{"compound": "clean (110) surface of molybdenum", "system": "surface Mo atom (bonded to H and 10 Mo, and to C of the adsorbate; level with the adsorbate-free surface's top heavy atom) beside intact adsorbed CoCp2, coverage = 0.89/nm2", "method": "RPBE ΔSCF on r2SCAN+rVV10 geometries", "remark": "its lab check passed, but had no case like this; partly dissociated, with a bond stretched by over 18%", "core-level Mo 3d5/2 binding energy (from the Fermi level, calibrated to one measured line) [eV]": 227.74, "core-level Mo 3d5/2 binding-energy shift (relative to the substrate's own line) [eV]": -0.16}